DFT (r2SCAN) run on missing oxygen atom with 2 added fluorine atoms near the interface of SiO2 with the polar faces of GaN, 1.4 Å into the amorphous SiO2 from interface 2, the N face, (000-1), of GaN against SiO2 (remark: one site in one model; includes a wider rearrangement of the stack; not checked against measurements) finished: energy change upon passivation, with atoms supplied by or released as F2 molecules and the Fermi energy at the center of the GaN bandgap (negative when exothermic) = -6.92 eV, passivation reaction energy (negative if exothermic) from 2 HF, releasing H2 (Fermi level at mid-gap of GaN) = -1.29 eV
HISS run on an N dangling bond (backed by three Si) with added F near the interface of Si3N4 on Si(111), 5.1 Å into the amorphous Si3N4 from interface 1 (remark: one site in one model; the site was built around H, so may be tight; a lower structure may be missing; not checked against measurements) finished: E(products) − E(reactants) for passivation by atom exchange with molecular F2, with εF at silicon midgap = 0.60 eV, passivation energy with HF, releasing 1/2 H2 (negative if exothermic, Fermi level at Si midgap) = 3.64 eV
hybrid DFT (HSE06) run on missing nitrogen atom with 2 added fluorine atoms near the interface of Si3N4 with the polar faces of GaN, 1.2 Å into the amorphous Si3N4 from interface 1, the Ga face, (0001), of GaN against Si3N4 (remark: one site in one model; not checked against measurements) finished: energy change upon passivation, with atoms supplied by or released as F2 molecules and the Fermi energy at the center of the GaN bandgap (negative when exothermic) = -8.49 eV, passivation reaction energy (negative if exothermic) from 2 HF, releasing H2 (Fermi level at mid-gap of GaN) = -2.68 eV
hybrid DFT (HSE06) run on germanium dangling bond back-bonded to three O atoms with an F atom added, near the interface of GeO2 on germanium(001), 3.6 Å into the amorphous GeO2 from interface 2 (remark: one site in one model; a nearby site is lower; a lower state of another sort isn't counted; the site was built around H, so may be tight; a lower structure may be missing; not checked against measurements) finished: E(products) − E(reactants) for passivation by atom exchange with molecular F2, with εF at germanium midgap = -4.36 eV, passivation energy with HF, releasing 1/2 H2 (negative if exothermic, Fermi level at Ge midgap) = -1.46 eV
HISS run on N vacancy with added 2 F near the interface of pseudomorphic Al0.25Ga0.75N on GaN(0001), 1.6 Å into the GaN from interface 1, the Ga face, (0001), of GaN against Al0.25Ga0.75N (remark: one site in one model; not checked against measurements) finished: energy change upon passivation, with atoms supplied by or released as F2 molecules and the Fermi energy at the center of the GaN bandgap (negative when exothermic) = -7.38 eV, passivation reaction energy (negative if exothermic) from 2 HF, releasing H2 (Fermi level at mid-gap of GaN) = -1.30 eV
DFT (r2SCAN) run on O vacancy decorated with 2 F atoms near the (001) interface of monoclinic HfO2 on amorphous SiO2, 1.5 Å into the monoclinic HfO2 from interface 1 (remark: one site in one model; a lower state of another sort isn't counted; not checked against measurements) finished: passivation reaction energy (negative if exothermic) exchanging atoms with F2 molecules (Fermi level at mid-gap of monoclinic HfO2) = -9.87 eV, passivation reaction energy (negative if exothermic) from 2 HF, releasing H2 (Fermi level at mid-gap of monoclinic HfO2) = -4.24 eV
hybrid DFT (HSE06) run on interfacial As dangling bond backed by two Ga and one Al, with F added, in Al2O3 on As-terminated GaAs(001), 1.0 Å into the GaAs from interface 2, the lower As-terminated (001) face of GaAs against Al2O3 (remark: one site in one model; the site was built around H, so may be tight; a lower structure may be missing; the passivant doesn't stay bonded at the defect; includes a wider rearrangement of the stack; the defect moves or rebonds away from this site; not checked against measurements) finished: energy change upon passivation, with atoms supplied by or released as F2 molecules and the Fermi energy at the center of the GaAs bandgap (negative when exothermic) = -3.28 eV, ΔE_pass for HF → 1/2 H2 passivation (exothermic < 0), EF at midgap of GaAs = -0.38 eV
HISS run on N_O accompanied by added F near the interface of an a-SiO2 layer on a-InGaZnO4 (model #2), 1.5 Å into the amorphous InGaZnO4 from interface 1 (remark: one site in one model; includes a wider rearrangement of the stack; an unsure charge correction; its depth differs with its charge; not checked against measurements) finished: E_reaction (passivation, F2 reservoir) at EF = E_midgap of amorphous InGaZnO4, negative for exothermic = -2.07 eV, reaction energy for passivating the defect with HF and liberating 1/2 H2, Fermi level at the middle of the amorphous InGaZnO4 band gap (exothermic negative) = 0.97 eV